Al on Ta's site in a stack of amorphous Ta2O5 between TiN(001) electrodes with 5.2 more O per nm², 2.8 Å from the terminating plane of the electrode at interface 1, local bonding 1 N + 6 O, density per area 8.6×10¹³ cm⁻²
functional: r2SCAN
remark: one site in one model; includes a wider rearrangement of the stack; only its sign was checked against measurements
shift of the electron barrier (positive if the effective work function rises): -0.01 eV